Simulation summary

LaZnPO (P4/nmm) by r2SCAN, of the electrons alone, at long wavelengths -> real part of the refractive index 2.862, birefringence magnitude 0.368
Bi2(CO3)2(SO4) (P-42_1m) by r²SCAN -> net magnetic moment μ 0.00 μB per atom
NaPbF3 (R3c) by r²SCAN -> density ρ 6.04 g/cm³, energy above the convex hull of competing phases 19 meV atom⁻¹, cohesive energy (E_coh) 4.00 eV/atom
SiSeS (Cmmm) by HSE06 -> heat of formation -0.64 eV/atom
Hg2Sb3Cl (C2/c) by r2SCAN+rVV10 -> V/N 30.6 Å³/atom
LiMgBN2 (I-4m2) by r2SCAN, of the electrons alone -> real part of the refractive index 1.731, birefringence magnitude 0.226
Na2MgGeO4 (C2221) by r²SCAN -> density ρ 3.16 g/cm³, energy above the convex hull of competing phases 8 meV atom⁻¹, cohesive energy (E_coh) 4.59 eV/atom
ZrSn2S6 (C2/m) by r2SCAN+rVV10 -> V/N 23.1 Å³/atom
CaHf2N3 (P6_3/mmc) by PBEsol -> heat of formation -1.67 eV/atom
K2SnGeH6 (P2_1/m) by G0W0 with spin-orbit coupling -> calculated band-gap energy 3.81 eV
AlGe2Se (P-3m1) by HSE06 -> calculated minimum direct energy gap 1.10 eV
NiSiTe (F-43m) by r²SCAN -> heat of formation 0.17 eV/atom